DFT results

ωB97X-D3(BJ) gives the TS of the silylation ZrCl$_4$(g) + Si$_2$Cl$_6$(g) → Zr(SiCl$_3$)Cl$_3$(g) + SiCl$_4$(g) (singlet PES) a breaking zirconium–chlorine bond distance of 2.74 Å, a MBO of the breaking Zr–Cl bond of 0.36, a Si–Si distance of the bond being broken of 2.72 Å, a MBO of the breaking Si–Si bond of 0.49, a bond-forming Zr···Si distance of 2.95 Å and a forming-bond Zr-Si Mayer BO of 0.34.
ωB97X-D3(BJ) gives the reactant complex (RC) of the protolysis Zr(NH$_2$)Cl$_3$(g) + NH$_3$(g) → Zr(NH$_2$)$_2$Cl$_2$(g) + HCl(g) (singlet spin state) a distance between the Zr and Cl atoms whose bond is broken in the reaction of 2.38 Å, a MBO(Zr–Cl) for the bond broken during the reaction of 0.99, a distance between the H and N atoms whose bond is broken in the reaction of 1.02 Å, a MBO(H–N) for the bond broken during the reaction of 0.97, a Zr-N bond distance (bond that forms during the reaction) of 2.41 Å and a Mayer bond order (MBO) of the Zr–N bond created during the reaction of 0.34.